Computed values

Co(0001) (clean surface), surface Co atom (bonded to 9 Co, and to N of the adsorbate; 0.3 Å above the adsorbate-free surface's top heavy atom) beside intact adsorbed NMe3, areal coverage of 1.19 per square nanometer
functional: r²SCAN+rVV10
d_min(Co–Co): 2.49 angstrom
longest Co-Co bond distance: 2.57 angstrom
length of the Co-N bond to the adsorbed species: 2.19 angstrom